Calculated properties

HSEsol gives Mg8ZrSn7As16 (space group #82) a mass density of 4.44 g/cm^3 and an energy above the convex hull of competing phases of 61 meV atom⁻¹.
DFT-r2SCAN gives ZrTaBe4 (space group #216) a ΔEf of -0.12 eV atom⁻¹.